Simulation summary

a freestanding HfO₂ membrane with (110) faces and 8 cation layers, derived from the monoclinic P21/c polymorph (2-by-1 cell, both faces clean) was studied in r2SCAN+rVV10 (remark: not checked against measurements), where its cation Bader charge averaged over cation layer 1 on both sides (layer 1 = outermost) equals 2.58 e, its cation Bader charge averaged over cation layer 2 on both sides (layer 1 = outermost) equals 2.63 e, its cation Bader charge averaged over cation layer 3 on both sides (layer 1 = outermost) equals 2.65 e and its cation Bader charge averaged over cation layer 4 on both sides (layer 1 = outermost) equals 2.65 e.
The reaction Al-O + H2O → Al-OH + H-O of one molecule with one Al-O bond in amorphous HfAl2O5 (at one 1.77 Å bond picked as typical, with the attacked Al bonded to 4 O, and the leaving O to 2 Al and 1 Hf at angles of 113° and 142° to the bond, at the transition state) was studied in r2SCAN+rVV10 (remark: a learned potential made the glass; other bonds change too; the attacked bond doesn't fully break; a higher saddle may lie on the way), where its Bader charge on Al at the site of attack equals 2.48 e, its q_Bader(leaving O) equals -1.52 e, its QTAIM charge of the molecule's O atom equals -1.46 e and its net Bader charge on the transferring H equals 0.64 e.
Within PBE0-D3(BJ), the gas-phase reaction [LiF]2 → 2 LiF is found to have a ΔH_diss(298 K) of 252.4 kJ mol⁻¹ and a molar reaction entropy Δ_rS_m at 298 K and 1 bar of 140 J/(mol K).
The reaction Al* + 3 F* + 3 SiH4(g) → Al vacancy + AlH3(g) + 3 SiH3F(g) at a top Al atom (originally bonded to 5 F) on 5-fold site of α-AlF₃(011̄2) (surface area of 1.92 nm² per cell) was studied in HSE06-D3(BJ)//r2SCAN+rVV10 (remark: r2SCAN+rVV10 missed its lab check on which materials etch), where its overall energy of reaction per atom etched equals 7.05 eV.
An O atom (bonded to 3 Ga; 3.73 Å from the defect) at interstitial H (charge -1; as a hydroxyl; nearest metals Ga at 2.4 Å, Zn at 2.5 Å, Ga at 2.5 Å, Zn at 2.7 Å and Zn at 2.8 Å) in amorphous InGaZnO₄ cooled from the melt at 3 K/ps was studied in LAK on r2SCAN geometries (remark: such values missed their lab check; a learned potential made the glass; it may ionize in a larger cell; metals trap two of the electrons, and in HSE06 such forms are almost never as stable as charge +1; includes a lasting rearrangement of the glass), where its ¹⁷O quadrupolar coupling constant C_Q equals 4.93 MHz.
Within HSE06 + Boltzmann transport with a constant mean free path, Chevrel-phase TlMo₆S₈ (r2SCAN-optimized geometry) (remark: not checked against measurements) is found to have a transverse orbital magnetoresistance Δρ/ρ at Bλ = 100 T nm (averaged over three axes) of 2.4 %, a transverse orbital magnetoresistance Δρ/ρ at Bλ = 1000 T nm (averaged over three axes) of 62 %, a longitudinal orbital MR (three-axis average, field × mean free path = 100 T nm) of 1.6 % and a longitudinal orbital MR (three-axis average, field × mean free path = 1000 T nm) of 39 %.
Within DD-r2SCAN + one-dimensional multiphonon theory with HSE06 coupling, interstitial Ir in alpha-Al2O3 (R-3c) (net spin 0 μB at charge -1 and 1 μB at charge -2) (remark: the same atoms are lower as another defect; one vibration describes it poorly; such values missed their lab check badly, and real capture can be far faster) is found to have a direct multiphonon electron capture cross-section at 300 K, charge state -1 of 2.5e-17 cm².
An O atom (neighbours In at 2.11 Å (which has 6 O), In at 2.16 Å (6 O), In at 2.30 Å (5 O), In at 2.64 Å (6 O); 2.58 Å from the defect) at interstitial H (charge -1; as H on metal; nearest metals In at 1.8 Å, In at 2.2 Å, In at 2.5 Å, In at 3.0 Å and In at 3.1 Å) in amorphous In-Ga oxide (In:Ga = 3:1) was studied in r²SCAN (remark: not checked against measurements; a learned potential made the glass; usually not the lowest form at this charge; without the cell's charged background, about 0.2 eV higher per unit of positive charge; with the core hole its sign may differ), where its initial-state O 1s core-level shift (CLS) from the mean O binding energy in the defect-free film equals -0.50 eV and its initial-state contribution to the O 1s binding energy shift, referenced to the same atom with no defect present equals -0.44 eV.
The reaction Hf(NEtMe)4 → Hf(NEtMe)3* + NEtMe* (Hf(NEtMe)4 = tetrakis(ethylmethylamido)hafnium) on bare Pt(111) (1.07 nm² cell) was studied in r2SCAN+rVV10 (remark: crowded by its periodic images; its electronic state is in doubt; the saddle may be that of another motion), where its transition-state Bader charge of the reacting Hf atom equals 2.31 e and its transition-state Bader charge of the reacting N atom equals -0.92 e.
The reaction Hf(NO3)4 → Hf(NO3)4* (between the inhibitors) at a full inhibitor layer of acetylacetone (enol) (bound by Hacac → C5H7O2* + ½ H2; 2.5 per nm²) on bare (0001) face of ruthenium (1.57 nm² surface unit cell, gas-phase pressure of 10 Pa) was studied in transition-state theory on r2SCAN+rVV10 (remark: not checked against measurements; from a constrained structure, not a true saddle; other bonds change too; the adsorbed precursor is ionized, so this holds only at about one per cell; the inhibitors move aside, over an unknown barrier; the top may be a constrained point on the way into the layer; with estimated vibrations), where its common logarithm of the net per-site reaction rate in s⁻¹ at 150 °C, competition from other reactions ignored equals 1.0, its common logarithm of the net per-site reaction rate in s⁻¹ at 250 °C, competition from other reactions ignored equals 0.4 and its common logarithm of the net per-site reaction rate in s⁻¹ at 350 °C, competition from other reactions ignored equals 0.1.
alpha-AuSe (r²SCAN geometry, b < c < a setting) was studied in HSE06 + Boltzmann transport with a constant mean free path (remark: the same calculation in r2SCAN missed its lab check; without dispersion, so weakly bound layers or chains may lie too far apart; its Fermi surface is small, so slight doping could change this greatly; a component's sign depends on the scattering that is assumed; so anisotropic that a polycrystal's value can lie far from the mean; numerically unsure, as it hardly conducts in one direction), where its ordinary ⟨RH⟩ (295 K, B → 0, orientation average) equals -32.3 ×10⁻¹⁰ m³/C.
One impact of a neutral 15 eV He atom on bare W(100) (incident along the normal, on a line that passes 1.41 Å from W at the top and 1.74 Å from W at the top, slab at 0 K, at the moment of the greatest force on the projectile) was studied in PBEsol on r2SCAN geometries (remark: not checked against measurements; one trajectory, not a mean), where its E_pot − E_pot(slab at rest, projectile at ∞) equals 13.98 eV.
The etch step Cl2(g) → Cl (held as an anion, near the surface but with no covalent bond to it) + Cl (on the site's own Si and its neighbour Si), with the surface's Si-Si (the named bond) parted (the first reaction of Cl2 near the Si-Si dimer bond of (*Ge)2(*SiCl)SiCl; Ge in place of two of the site's Si neighbours) on mono-Cl-terminated Si(100)-(2×1) (one Cl bonded to each dimer atom) (surface area of 1.18 nm² per cell) was studied in transition-state theory on HSE06-D3(BJ)//r2SCAN+rVV10 (remark: r2SCAN+rVV10 missed its lab check on barriers; another bond may react more easily), where its log10 of the rate of passing over the activation barrier in s⁻¹ per available site, gas reactant at 1 Torr, 25 °C equals -8.3, its log10 of the rate of passing over the activation barrier in s⁻¹ per available site, gas reactant at 1 Torr, 250 °C equals -3.7, its log10 of the rate of passing over the activation barrier in s⁻¹ per available site, gas reactant at 1 Torr, 600 °C equals -1.1, its log10(k/s⁻¹) from the adsorbed state at 25 °C equals -1.8 and its log10(k/s⁻¹) from the adsorbed state at 250 °C equals 3.9.
Within r²SCAN, zinc and silicon co-doped GaN, hexagonal BN-like polymorph with planarity enforced, 4.17% and 4.17% of cation sites respectively (fully relaxed, single Ga₄₄Zn₂Si₂N₄₈ SQS) (remark: not checked against measurements) is found to have a cell length a of 3.294 Å and a c-axis lattice parameter of 4.732 Å.
Within r²SCAN, a Ga atom (bonded to 4 O; 3.91 Å from the defect) at interstitial H (charge -1; as a hydroxyl; nearest metals In at 2.4 Å, In at 2.4 Å, In at 2.5 Å, In at 2.9 Å and Ga at 3.0 Å) in amorphous indium gallium zinc oxide with an atomic ratio of In:Ga:Zn = 4:1:1 (remark: not checked against measurements; a learned potential made the glass; metals trap two of the electrons, and in HSE06 such forms are almost never as stable as charge +1; includes a lasting rearrangement of the glass; without the cell's charged background, about 0.2 eV higher per unit of positive charge; with the core hole its sign may differ) is found to have an initial-state Ga 1s core-level shift (CLS) from the mean Ga binding energy in the defect-free film of -0.08 eV and an initial-state contribution to the Ga 1s binding energy shift, referenced to the same atom with no defect present of -0.15 eV.
tetragonal-phase (P4mm) PbTiO₃(001) with SrO-terminated SrRuO₃(001) top and bottom contacts shorted together (thickness 21 cation planes, terminated by TiO₂, SrRuO₃ in the cubic perovskite structure strained to match the ferroelectric, abrupt junctions, single-domain state) was studied in TASK on r2SCAN+rVV10 geometries (remark: the same calculation in r2SCAN+rVV10 missed its lab check; sensitive to spin; carriers spilled into the film in r2SCAN+rVV10, so barriers and fields reflect a pinned band edge, not the interface; includes any change in the interface's bonding), where its electron barrier change ΔΦn upon polarization switching (away from the electrode minus toward it) equals 1.97 eV.